Simulation summary

Compound	Space group	Theory	Fully spin-polarised energy range at the top of the valence band [eV]	Opposite-spin CBM relative to the overall CBM [eV]
AgPu4O12	P-1	r2SCAN+U	0.82	0.14
TlSrNpBr6	P-31c	r2SCAN+U	0.84	0.83
K2FeNp3O12	P-1	r2SCAN+U	0.08	0.03
MnSnTeO6	P321	r2SCAN+U	0.21	0.08
MnGa2I2Cl6	C2/m	r2SCAN+U+rVV10	0.01	0.17
Li2Pb3PaS6	C2/m	r2SCAN	1.34	0.13
Cs2KMn3F12	C2/c	r2SCAN+U	2.37	1.84
BaCuNpSe3	P21/m	r2SCAN+rVV10	1.05	0.33
CaSc2VO6	P1	r2SCAN+U	1.46	0.69
C14H26CoO6	P-1	r2SCAN+rVV10	0.37	0.35
CuFe2Ti3(PO4)6	P1	r2SCAN+U	0.28	0.40
GdMg2MnH8	P-3m1	r2SCAN	0.10	0.55